DFT results

Q: What does r2SCAN+rVV10 give for Ba2GeTe5 [Pnma]?
A: The electrons per atom (filled shells, Ba 5p) is 6.0, the band centre from the Fermi level (filled shells, Ba 5p) is -14.00 eV, the electrons per atom (filled shells, Ge 4s) is 1.5, the band centre from the Fermi level (filled shells, Ge 4s) is -10.10 eV, the electrons per atom (filled shells, Ge 4p) is 2.4 and the electrons per atom (filled shells, Te 5s) is 1.8.